Computed values

Calculations on a vacancy on the O sublattice at the 180° ferroelectric domain wall on (010) in polar orthorhombic (Pca2₁) HfO<sub>2</sub> (with the tetragonal pattern reversed and the polar layers in register, which is locally Pbca, at +1% biaxial strain across the polar axis, charge +2, defect at (0.25, 0.75, 0.25) of the non-polar parent's cell, 3-fold O site, one defect per 53 Å² of wall, wall moving with oxygen crossing the cation plane) with PBEsol on r2SCAN+rVV10 geometries (remark: not checked against measurements) yield a total barrier to moving the same area of domain wall with no defect present of 0.836 eV.